r²SCAN on HSE06 geometries predicts that Pt substituting for Ga in wurtzite GaN [P6_3mc] (charge 0, spin 3/2, about C3v symmetry, nucleus: Ga with 4 N at 1.95 to 1.96 Å, 5.17 Å from the atom with the most spin) has an e²qQ/h for ⁶⁹Ga of 3.23 MHz and a net spin within the atom's Voronoi cell of 0.000 electrons.